According to DFT-LDA, Cd<sub>3</sub>GaGeInO<sub>8</sub> in Cm, no. 8 (remark: doubtful) has a directional harmonic mean hole mass ⟨1/m<sub>h</sub>*⟩⁻¹ of 0.998 m_e.
At the HSE06 hybrid DFT level, a neutral vacant In site in ordered In0.5Ga0.25Al0.25Sb in Pmm2 (32 atoms per supercell) shows a net μ<sub>spin</sub> per cell of 1 μ_B and a largest local spin magnetic moment μ<sub>spin</sub> of 0.161 μ_B.
At the DFT-LDA level, ordered Cd<sub>0.5</sub>Zn<sub>0.5</sub>Se in R3m, no. 160 shows a cell length a of 4.093 Å, a cell length c of 20.11 Å, a density of 5.732 g/cm³, an average distance from each atom to its closest neighbor of 2.459 Å and a mean Se–neighbor distance (4 nearest neighbors) of 2.512 Å.
According to PET-OMat-S (machine-learned potential), an AsGaInP(0 1 0) slab in Pm, no. 6 (film thickness 18.3 Å) has a specific surface energy of 0.52 J/m².
According to PBE+D3(BJ), a 2D slab of LiS<sub>4</sub>Ta<sub>2</sub> in P-3m1, no. 164 (2-layer) has an average distance from each atom to its closest neighbor of 2.472 Å, a thickness excluding van der Waals radii of 21.62 Å and a mean layer spacing of 12.16 Å.
At the DFT (PBEsol) level, BaSrZr2O6 in P4/mmm (remark: doubtful) shows a cell length c of 8.313 Å.
At the LDA (VWN) level, TiCo6Si5Ge in P-6m2 (remark: doubtful: it includes the strain energy of another functional's geometry) shows a ΔE<sub>mix</sub> vs. P6/mmm TiCo<sub>6</sub>Ge<sub>6</sub> and P6/mmm TiCo<sub>6</sub>Si<sub>6</sub> of 11.18 meV per atom.
According to PET-MAD-S 1.6 (machine-learned potential), the (010) surface of lautite (CuAsS) in Pnma (5.7 Å film) has a specific surface energy of 0.51 J/m².